## near-interface Si dangling bond (back bonds: 2 Si, 1 O) in Al2O3 on Si(001), 0.6 Å into the Si from interface 1, the upper (001) face of Si against Al2O3, total charge 0, reaction: Si-H + NH3 → Si-NH2 + H2
r2SCAN+rVV10 results
remark: one path at one site in one model; the bonds that change differ from those named; the products have a lower arrangement; not checked against measurements
energy of the final state relative to the neutral passivated site alone and NH3 in the gas: 0.38 eV

## a Si dangling bond (backed by three O) near the interface of SiO2 on Si0.5Ge0.5(001) strained to Si, 3.6 Å into the amorphous SiO2 from interface 2, total charge 0, reaction: Si-H + NH3 → Si-NH2 + H2
HSE results
remark: one path at one site in one model; an end point may not be fully relaxed; the products have a lower arrangement; not checked against measurements
energy of the final state relative to the neutral passivated site alone and NH3 in the gas: -0.02 eV